Computed values

A15 Mo3Ge (Pm-3n), at 3 GPa by DFT (PBEsol) → N(E) within ~0.2 eV of E_F 0.516 states/eV per atom
InGaBi2 (C2/m), +1.6% biaxial strain in the (001) plane by DFT (PBEsol) → N(E) within ~0.2 eV of E_F 0.488 states/eV per atom, elastic strain energy 2.822 meV per atom, average in-plane stress (tensile positive) 0.965 GPa
BaRu2SnO6 (P4/mmm) by r2SCAN meta-GGA → N(E) within ~0.2 eV of E_F 0.284 states/eV per atom, spin polarisation near the Fermi level -43.46 %, largest atomic spin magnetic moment 1.474 μB
Hf2Rh2GaAl (P-6m2) by HSE06 hybrid DFT → N(E) within ~0.2 eV of E_F 0.410 states/eV per atom
BaIn4As2 (C2/m) by r2SCAN meta-GGA → N(E) within ~0.2 eV of E_F 0.380 states/eV per atom
UCo2Si2 (P4/nmm) by DFT (PBEsol) → N(E) within ~0.2 eV of E_F 1.510 states/eV per atom, spin polarisation near the Fermi level 39.87 %, largest atomic spin magnetic moment 0.303 μB, shear modulus (VRH average) 62.92 GPa, modulus of elasticity (Hill average) 170.9 GPa, elastic stiffness c11 297.2 GPa
Sb2GaPAs2 (Imm2), on the lattice of In2GaPAs2 by DFT (PBEsol) → N(E) within ~0.2 eV of E_F 0.545 states/eV per atom
Nb2Co3Cu (R-3m) by mBEEF → N(E) within ~0.2 eV of E_F 1.159 states/eV per atom
Hf4Ga2S (C2/m) by DFT (PBEsol) → N(E) within ~0.2 eV of E_F 0.590 states/eV per atom
YPdAu4 (F-43m) by r²SCAN-L → N(E) within ~0.2 eV of E_F 0.577 states/eV per atom
NbMoTe4 (Amm2), +1.6% uniaxial strain along [100] by HSE06 hybrid DFT → N(E) within ~0.2 eV of E_F 0.345 states/eV per atom
TaPd (P4/nmm) by DFT (PBEsol) → N(E) within ~0.2 eV of E_F 0.561 states/eV per atom, mean Fermi speed 4.700 10⁵ m/s
Lu3In5 (Cmmm) by r2SCAN meta-GGA → N(E) within ~0.2 eV of E_F 0.442 states/eV per atom, shear modulus (VRH average) 34.01 GPa, modulus of elasticity (Hill average) 86.79 GPa, ν (Hill average) 0.276, longitudinal sound velocity v_l (polycrystalline) 3.417 km s⁻¹, speed of sound (shear waves, polycrystal) 1.901 km s⁻¹
NbHf2Se2Te4 (P3m1), on the lattice of NbMo2Se2Te4 by rVV10 → N(E) within ~0.2 eV of E_F 0.879 states/eV per atom
RhCd3Cu4 (I4/mmm) by r2SCAN meta-GGA → N(E) within ~0.2 eV of E_F 0.350 states/eV per atom
Mg2HfZrRh2Ga2 (P-4m2) by PBEsol+SOC → N(E) within ~0.2 eV of E_F 0.552 states/eV per atom
Pt4Zn3Al (I4/mmm) by HSEsol → N(E) within ~0.2 eV of E_F 0.179 states/eV per atom, shear modulus (VRH average) 87.63 GPa, modulus of elasticity (Hill average) 230.7 GPa, elastic stiffness c11 311.6 GPa, elastic stiffness c12 169.8 GPa, elastic stiffness c13 161.2 GPa
IrCo2RuSi4 (Pmmm), at 15 GPa by r2SCAN meta-GGA → N(E) within ~0.2 eV of E_F 0.350 states/eV per atom
La2Zn5Al3 (P-4m2), 3 GPa by SOGGA (remark: doubtful) → N(E) within ~0.2 eV of E_F 0.380 states/eV per atom
NbCo4Pt (F-43m) by DFT-LDA → N(E) within ~0.2 eV of E_F 1.674 states/eV per atom, spin polarisation near the Fermi level -61.01 %, shear modulus (VRH average) 119.5 GPa, modulus of elasticity (Hill average) 312.7 GPa, elastic stiffness c11 431.3 GPa, elastic stiffness c12 192.3 GPa
Mo2WN (P6_3/mmc) by AM05 → N(E) within ~0.2 eV of E_F 0.681 states/eV per atom
Zr2Au4Ag3 (C2/m) by r²SCAN+SOC → N(E) within ~0.2 eV of E_F 0.393 states/eV per atom
Rh2Pt7 (Fmmm) by PBEsol+SOC → N(E) within ~0.2 eV of E_F 1.750 states/eV per atom
Ta2CrMn (Fm-3m) by r²SCAN+SOC → N(E) within ~0.2 eV of E_F 0.759 states/eV per atom
Ag6Au2In (Immm), in the unit cell of Cu2Ag6In by HSE06 hybrid DFT → N(E) within ~0.2 eV of E_F 0.229 states/eV per atom
Pt3Ag2Cu2 (C2/m) by HSE06 hybrid DFT → N(E) within ~0.2 eV of E_F 0.301 states/eV per atom
Ru4Pt3 (Imm2) by vdW-DF-cx → N(E) within ~0.2 eV of E_F 1.073 states/eV per atom
MgTiCu4 (F-43m) by MS0 → N(E) within ~0.2 eV of E_F 0.493 states/eV per atom
Sc5Sn4 (C2/m) by DFT (PBEsol) → N(E) within ~0.2 eV of E_F 0.728 states/eV per atom, shear modulus (VRH average) 40.50 GPa, modulus of elasticity (Hill average) 103.0 GPa, ν (Hill average) 0.271, longitudinal sound velocity v_l (polycrystalline) 4.707 km s⁻¹, speed of sound (shear waves, polycrystal) 2.638 km s⁻¹
In7Bi2 (P-31m) by AM05 (remark: doubtful) → N(E) within ~0.2 eV of E_F 0.496 states/eV per atom
Mn5Pd (P-3m1), in the unit cell of Co5Pd by DFT (PBEsol) (remark: doubtful) → N(E) within ~0.2 eV of E_F 1.292 states/eV per atom, spin polarisation near the Fermi level 13.39 %, largest atomic spin magnetic moment 0.724 μB
RhSn (Pnma) by TM → N(E) within ~0.2 eV of E_F 0.426 states/eV per atom